At the RPBE//r2SCAN+rVV10 level, the etch step (*N)2GeF2 + HCl(g) → (*N)GeClF2 + *NH (HCl breaking the Ge-N back bond; once the site has reacted with 1 HF; Ge in place of the reacting Si atom; the site also has a dative bond to *NH2) on β-Si3N4(0001) with 6.0 NH2 and 6.0 NH per nm² (1.50 nm² cell) (remark: not checked against measurements; a proton is already shared or passed in the adsorbed state) shows an energy change on adsorption of the intact reactant (negative if bound) of -0.67 eV. At the rev-vdW-DF2//r2SCAN+rVV10 level, the etch step (*Ge)(*GeH)GeBr2 + Br2(g) → (*GeH)GeBr3 + *GeBr (Br2 breaking the Ge-Ge back bond; once the site has reacted with 1 HBr) on H-terminated Ge(110) with one H per top-layer Ge atom (surface unit cell of 1.36 nm²) (remark: not checked against measurements) shows an energy of adsorption before the reaction step (negative if bound) of -0.50 eV and a ΔE_rxn (separated reactants → product) of -2.76 eV.